Calculated properties

We ran DFT-r2SCAN on triclinic ordered In₀.₅Al₀.₅Se(010) surface in P1̄, triclinic (t_film = 5.0 Å) and found that its surface energy γ is 0.16 J/m2.
We ran DFT (LDA) on the (110) surface of YZrCo2 in P4/mmm (6.8 Å film) (remark: doubtful: it includes the strain energy of another functional's geometry) and found that its surface energy γ is 1.68 J/m2.
We ran r2SCAN+rVV10 on tetragonal ZrTiCu(100) surface in P4/nmm, tetragonal (t_film = 7.6 Å) and found that its surface energy γ is 2.34 J/m2.
We ran DFT-r2SCAN on the (001) surface of RhAg8 in I4/mmm (8.1 Å film) and found that its surface energy γ is 1.13 J/m2.
When orthorhombic Ti₆CrGa₅(001) surface in Immm, orthorhombic (t_film = 12.0 Å) is calculated with DFT-PBEsol, the surface energy γ is 1.72 J/m2.
We ran DFT-r2SCAN on orthorhombic MgZn₂O₃(010) surface in Pmn2₁, orthorhombic (t_film = 9.6 Å) and found that its surface energy γ is 1.50 J/m2.
We ran WC on monoclinic ScBiSe₃(100) surface in P2₁/m, monoclinic (t_film = 13.0 Å) (remark: doubtful: it includes the strain energy of another functional's geometry) and found that its surface energy γ is 0.57 J/m2.
We ran DFT-r2SCAN on orthorhombic Ta₅Mo(010) surface in Cmmm, orthorhombic (t_film = 20.8 Å) and found that its surface energy γ is 2.69 J/m2.